Simulation summary

Crystal & Symmetry & Theory & Formation energy [eV per atom] \\
\hline
cesium hexafluorotantalate & R-3 & DFT (r2SCAN) & -3.53 \\
Ta3B2S2 & P-6m2 & DFT (r2SCAN) & -0.78 \\
LiBiTe2 & P4mm & DFT (r2SCAN) & -0.54 \\
Cs2TeSeS & Pnma & r2SCAN+rVV10 & -1.02 \\
Ba2Bi2Sb & Immm & r2SCAN+rVV10 & -0.95 \\
HfNbH3 & R3m & DFT (r2SCAN) & -0.37 \\
NaAl(TeO3)F2 & P21/c & DFT (r2SCAN) & -2.41 \\
BaCuSi2As3 & P21/m & r2SCAN+rVV10 & -0.51 \\
RbInSn2F6 & Fm-3m & r2SCAN+rVV10 & -2.27 \\
CsMgInSb2 & I-4m2 & r2SCAN+rVV10 & -0.57 \\
CuGeSiP3 & Cc & r2SCAN+rVV10 & -0.20 \\
ZrNiSiAs & P4/nmm & DFT (r2SCAN) & -0.75 \\
TaNbO5 & Cm & r2SCAN+D4 & -3.01 \\
Ti2Mo3Si3 & P1 & r2SCAN+rVV10 & -0.64 \\
SnSiO4 & Cmmm & DFT (r2SCAN) & -2.23 \\
Sc2RuZn & Fm-3m & DFT (r2SCAN) & -0.52 \\
Sr2TiGeN4 & P4mm & DFT (r2SCAN) & -1.02 \\
HgGa3 & R-3m & r2SCAN+rVV10 & 0.13 \\
BaZn2 & P6/mmm & DFT (r2SCAN) & -0.20 \\
Li4Pt4BeB & P4/m & DFT (r2SCAN) & -0.65 \\
ScZrTe4I & Pmm2 & r2SCAN+rVV10 & -1.03 \\
NaLiIn2 & P4/mmm & r2SCAN+rVV10 & -0.20 \\
Ac2O2Te & P-3m1 & r2SCAN+rVV10 & -3.20 \\
GeAsH & P3m1 & DFT-PBEsol & 0.09 \\